Computed values

According to r2SCAN on PBEsol geometries, randomly distributed H_C substitutional defects in tungsten carbide (#187) (concentration 12% on the carbon sublattice, 5.9 per 100 sites overall) has an approximate relative contribution of tungsten to the PDOS at EF of 94 %, an approximate relative contribution of carbon to the PDOS at EF of 5 % and an approximate relative contribution of hydrogen to the PDOS at EF of 0.0 %.
According to r2SCAN on PBEsol geometries, randomly placed Ru vacancies in RuSi (Pm-3m) (2.8 per 100 lattice sites, or 6% of the Ru sites) has an approximate relative contribution of silicon to the PDOS at EF of 19 % and an approximate relative contribution of ruthenium to the PDOS at EF of 81 %.
According to r2SCAN on PBEsol geometries, randomly distributed Si_Ti substitutional defects in titanium nitride (#225) (concentration 12% on the titanium sublattice, 5.8 per 100 sites overall) has an approximate relative contribution of titanium to the PDOS at EF of 88 %, an approximate relative contribution of nitrogen to the PDOS at EF of 10 % and an approximate relative contribution of silicon to the PDOS at EF of 2 %.
According to r2SCAN on PBEsol geometries, randomly placed Ni atoms on Si sites in NiSi (Pnma) (3.1 per 100 lattice sites, or 6% of the Si sites) (remark: a cell changed shape, which a film might not allow) has an approximate relative contribution of nickel to the PDOS at EF of 85 % and an approximate relative contribution of silicon to the PDOS at EF of 15 %.